Simulation summary

We ran r²SCAN on LaPt2Si2 [P4/nmm, tetragonal] and found that its La 5d projected DOS at the Fermi level (states/eV per La atom) is 0.71, its La 4f projected DOS at the Fermi level (states/eV per La atom) is 0.091, its Pt 5d projected DOS at the Fermi level (states/eV per Pt atom) is 0.32 and its Si 3p projected DOS at the Fermi level (states/eV per Si atom) is 0.38.

We ran r²SCAN on UAuSb2 [P4/nmm] and found that its U 6d projected DOS at the Fermi level (states/eV per U atom) is 0.20, its U 5f projected DOS at the Fermi level (states/eV per U atom) is 0.72, its Au 5d projected DOS at the Fermi level (states/eV per Au atom) is 0.039, its Sb 5s projected DOS at the Fermi level (states/eV per Sb atom) is 0.019 and its Sb 5p projected DOS at the Fermi level (states/eV per Sb atom) is 0.16.

When Ca2Cu15Zn2 [R-3m] is calculated with r²SCAN, the Ca 3d projected DOS at the Fermi level (states/eV per Ca atom) is 0.34, the Cu 3d projected DOS at the Fermi level (states/eV per Cu atom) is 0.10 and the Zn 3d projected DOS at the Fermi level (states/eV per Zn atom) is 0.007.

We ran r²SCAN on Y2Ni3PtAs4 [P-4m2, tetragonal] and found that its Y 4d projected DOS at the Fermi level (states/eV per Y atom) is 0.37, its Ni 3d projected DOS at the Fermi level (states/eV per Ni atom) is 0.51, its Pt 5d projected DOS at the Fermi level (states/eV per Pt atom) is 0.34, its As 4s projected DOS at the Fermi level (states/eV per As atom) is 0.035 and its As 4p projected DOS at the Fermi level (states/eV per As atom) is 0.26.

We ran r²SCAN on Y6AgS4 [Cmcm] and found that its Ag 4d projected DOS at the Fermi level (states/eV per Ag atom) is 0.071, its Y 4d projected DOS at the Fermi level (states/eV per Y atom) is 0.75 and its S 3p projected DOS at the Fermi level (states/eV per S atom) is 0.069.

When ScW2Mn9 [C2, monoclinic] is calculated with r²SCAN, the Sc 3d projected DOS at the Fermi level (states/eV per Sc atom) is 0.50, the W 5d projected DOS at the Fermi level (states/eV per W atom) is 0.85 and the Mn 3d projected DOS at the Fermi level (states/eV per Mn atom) is 0.56.

We ran r²SCAN on Cu3Au2Ga2 [C2/m, monoclinic] and found that its Cu 3d projected DOS at the Fermi level (states/eV per Cu atom) is 0.090, its Au 5d projected DOS at the Fermi level (states/eV per Au atom) is 0.083, its Ga 4s projected DOS at the Fermi level (states/eV per Ga atom) is 0.10 and its Ga 4p projected DOS at the Fermi level (states/eV per Ga atom) is 0.34.

We ran r²SCAN on Sc2MgAu6 [C2/m] and found that its Sc 3d projected DOS at the Fermi level (states/eV per Sc atom) is 0.86 and its Au 5d projected DOS at the Fermi level (states/eV per Au atom) is 0.058.

We ran r²SCAN on Sc3MnCu2 [P4/mmm] and found that its Sc 3d projected DOS at the Fermi level (states/eV per Sc atom) is 0.62, its Mn 3d projected DOS at the Fermi level (states/eV per Mn atom) is 0.50 and its Cu 3d projected DOS at the Fermi level (states/eV per Cu atom) is 0.082.

We ran r²SCAN on Sc2Ir5GeSi2 [P4/mbm, tetragonal] and found that its Sc 3d projected DOS at the Fermi level (states/eV per Sc atom) is 0.29, its Ir 5d projected DOS at the Fermi level (states/eV per Ir atom) is 0.24, its Ge 4s projected DOS at the Fermi level (states/eV per Ge atom) is 0.066, its Ge 4p projected DOS at the Fermi level (states/eV per Ge atom) is 0.16 and its Si 3p projected DOS at the Fermi level (states/eV per Si atom) is 0.12.

We ran r²SCAN on SrAu2GaGe [P4/nmm, tetragonal] and found that its Sr 4d projected DOS at the Fermi level (states/eV per Sr atom) is 0.45, its Au 5d projected DOS at the Fermi level (states/eV per Au atom) is 0.12, its Ga 4s projected DOS at the Fermi level (states/eV per Ga atom) is 0.056, its Ga 4p projected DOS at the Fermi level (states/eV per Ga atom) is 0.44, its Ge 4s projected DOS at the Fermi level (states/eV per Ge atom) is 0.045 and its Ge 4p projected DOS at the Fermi level (states/eV per Ge atom) is 0.61.

We ran r²SCAN on Sr2Pt6AlP [R-3m, rhombohedral] and found that its Sr 4d projected DOS at the Fermi level (states/eV per Sr atom) is 0.17, its Pt 5d projected DOS at the Fermi level (states/eV per Pt atom) is 0.36, its Al 3p projected DOS at the Fermi level (states/eV per Al atom) is 0.14 and its P 3p projected DOS at the Fermi level (states/eV per P atom) is 0.19.

When SrLaMg2 [P4/mmm, tetragonal] is calculated with r²SCAN, the Sr 4d projected DOS at the Fermi level (states/eV per Sr atom) is 0.65, the La 5d projected DOS at the Fermi level (states/eV per La atom) is 1.26 and the La 4f projected DOS at the Fermi level (states/eV per La atom) is 0.11.

When LaIr3P2 [C2/m] is calculated with r²SCAN, the La 5d projected DOS at the Fermi level (states/eV per La atom) is 0.19, the La 4f projected DOS at the Fermi level (states/eV per La atom) is 0.046, the Ir 5d projected DOS at the Fermi level (states/eV per Ir atom) is 0.24 and the P 3p projected DOS at the Fermi level (states/eV per P atom) is 0.11.

When V6RuIr5 [Cmmm, orthorhombic] is calculated with r²SCAN, the V 3d projected DOS at the Fermi level (states/eV per V atom) is 1.27, the Ru 4d projected DOS at the Fermi level (states/eV per Ru atom) is 0.63 and the Ir 5d projected DOS at the Fermi level (states/eV per Ir atom) is 0.47.

When La4SbNSe2 [Cmcm, orthorhombic] is calculated with r²SCAN+rVV10, the La 5d projected DOS at the Fermi level (states/eV per La atom) is 0.87, the La 4f projected DOS at the Fermi level (states/eV per La atom) is 0.11, the Sb 5s projected DOS at the Fermi level (states/eV per Sb atom) is 0.013, the Sb 5p projected DOS at the Fermi level (states/eV per Sb atom) is 0.051, the N 2p projected DOS at the Fermi level (states/eV per N atom) is 0.14 and the Se 4p projected DOS at the Fermi level (states/eV per Se atom) is 0.043.

We ran r²SCAN on MnAu6 [P4/mmm, tetragonal] and found that its Mn 3d projected DOS at the Fermi level (states/eV per Mn atom) is 0.28 and its Au 5d projected DOS at the Fermi level (states/eV per Au atom) is 0.077.

When Er2Ni2Al [Immm] is calculated with r²SCAN, the Er 5d projected DOS at the Fermi level (states/eV per Er atom) is 0.49, the Ni 3d projected DOS at the Fermi level (states/eV per Ni atom) is 0.44 and the Al 3p projected DOS at the Fermi level (states/eV per Al atom) is 0.60.

We ran r²SCAN on Sc2Ag3Zn4 [P-3m1, trigonal] and found that its Sc 3d projected DOS at the Fermi level (states/eV per Sc atom) is 0.86, its Ag 4d projected DOS at the Fermi level (states/eV per Ag atom) is 0.053 and its Zn 3d projected DOS at the Fermi level (states/eV per Zn atom) is 0.007.

When Sr2Pt4Si3Sb [P-4m2, tetragonal] is calculated with r²SCAN, the Sr 4d projected DOS at the Fermi level (states/eV per Sr atom) is 0.35, the Pt 5d projected DOS at the Fermi level (states/eV per Pt atom) is 0.28, the Si 3p projected DOS at the Fermi level (states/eV per Si atom) is 0.42, the Sb 5s projected DOS at the Fermi level (states/eV per Sb atom) is 0.065 and the Sb 5p projected DOS at the Fermi level (states/eV per Sb atom) is 0.26.

When Sc5In [Cm, monoclinic] is calculated with r²SCAN, the Sc 3d projected DOS at the Fermi level (states/eV per Sc atom) is 0.73, the In 5s projected DOS at the Fermi level (states/eV per In atom) is 0.018 and the In 5p projected DOS at the Fermi level (states/eV per In atom) is 0.27.

We ran r²SCAN on Zr3CoAu [C2/m] and found that its Zr 4d projected DOS at the Fermi level (states/eV per Zr atom) is 1.08, its Co 3d projected DOS at the Fermi level (states/eV per Co atom) is 0.65 and its Au 5d projected DOS at the Fermi level (states/eV per Au atom) is 0.13.

We ran r²SCAN on CuHg3S4 [Pmn21, orthorhombic] and found that its Cu 3d projected DOS at the Fermi level (states/eV per Cu atom) is 0.94, its Hg 5d projected DOS at the Fermi level (states/eV per Hg atom) is 0.069 and its S 3p projected DOS at the Fermi level (states/eV per S atom) is 0.55.

When HfAuZn [P63/mmc] is calculated with r²SCAN, the Hf 5d projected DOS at the Fermi level (states/eV per Hf atom) is 0.83, the Au 5d projected DOS at the Fermi level (states/eV per Au atom) is 0.090 and the Zn 3d projected DOS at the Fermi level (states/eV per Zn atom) is 0.010.

When WN [Pnma, orthorhombic] is calculated with r²SCAN, the W 5d projected DOS at the Fermi level (states/eV per W atom) is 0.56 and the N 2p projected DOS at the Fermi level (states/eV per N atom) is 0.12.

When Mg3CuZn2 [Cmmm] is calculated with r²SCAN, the Cu 3d projected DOS at the Fermi level (states/eV per Cu atom) is 0.053 and the Zn 3d projected DOS at the Fermi level (states/eV per Zn atom) is 0.004.

When Lu2Co17 [P63/mmc] is calculated with r²SCAN, the Lu 5d projected DOS at the Fermi level (states/eV per Lu atom) is 0.46, the Lu 4f projected DOS at the Fermi level (states/eV per Lu atom) is 0.005 and the Co 3d projected DOS at the Fermi level (states/eV per Co atom) is 0.80.

We ran r²SCAN on Y2NiZn [Amm2] and found that its Y 4d projected DOS at the Fermi level (states/eV per Y atom) is 1.08, its Ni 3d projected DOS at the Fermi level (states/eV per Ni atom) is 0.31 and its Zn 3d projected DOS at the Fermi level (states/eV per Zn atom) is 0.010.

We ran r²SCAN on Y4Ni3In16 [P4/mmm, tetragonal] and found that its Y 4d projected DOS at the Fermi level (states/eV per Y atom) is 0.47, its Ni 3d projected DOS at the Fermi level (states/eV per Ni atom) is 0.48, its In 5s projected DOS at the Fermi level (states/eV per In atom) is 0.094 and its In 5p projected DOS at the Fermi level (states/eV per In atom) is 0.19.

We ran r²SCAN on Ti6CuBi2 [P-62m, hexagonal] and found that its Ti 3d projected DOS at the Fermi level (states/eV per Ti atom) is 0.92, its Cu 3d projected DOS at the Fermi level (states/eV per Cu atom) is 0.25, its Bi 6s projected DOS at the Fermi level (states/eV per Bi atom) is 0.007 and its Bi 6p projected DOS at the Fermi level (states/eV per Bi atom) is 0.046.

When Ag2Zn9Ga [P4/mmm, tetragonal] is calculated with r²SCAN, the Ag 4d projected DOS at the Fermi level (states/eV per Ag atom) is 0.055, the Zn 3d projected DOS at the Fermi level (states/eV per Zn atom) is 0.009, the Ga 4s projected DOS at the Fermi level (states/eV per Ga atom) is 0.084 and the Ga 4p projected DOS at the Fermi level (states/eV per Ga atom) is 0.31.

We ran r²SCAN on Sc4FeCo [P4/mmm, tetragonal] and found that its Sc 3d projected DOS at the Fermi level (states/eV per Sc atom) is 0.53, its Fe 3d projected DOS at the Fermi level (states/eV per Fe atom) is 1.20 and its Co 3d projected DOS at the Fermi level (states/eV per Co atom) is 0.11.